First-principles data

I4/mmm NbPd3(101) on P21/c TaON(100)
functional: r2SCAN+rVV10 with HSE06 band edges
remark: this method failed a lab check: a barrier's change between two metals on one substrate
n-SBH: 0.292 eV
p-SBH: 2.79 eV

film of CuZn (110) on PbWO4 (101)
functional: r2SCAN+rVV10 with HSE06 band edges
n-SBH: 2.04 eV